Computed values

Ti(CH3CH(CH2)CH3)Cl3 adsorbed on Al-terminated γ-TiAl(110) by rev-vdW-DF2 => longest Ti-Cl bond length in the adsorbate 2.50 angstrom
Ti(CH3CH(CH2)CH3)(CH3)Cl2 adsorbed on Al-terminated Al3Ti(110) by rev-vdW-DF2 => longest Ti-Cl bond length in the adsorbate 2.44 angstrom
Ti(cyclo[CCHCHCHCH])Cl3 adsorbed on Si-terminated TiSi(210) (axes b < c < a) by rev-vdW-DF2 (remark: a bond is so stretched that an adsorbate may be little more than its pieces) => longest Ti-Cl bond length in the adsorbate 2.38 angstrom
Ti(N(CH3)2)2(HCl)(NH)Cl adsorbed on N/Ti-terminated TiN(100) by rev-vdW-DF2 => longest Ti-Cl bond length in the adsorbate 2.85 angstrom, Cl-H bond length of the adsorbed species 1.33 angstrom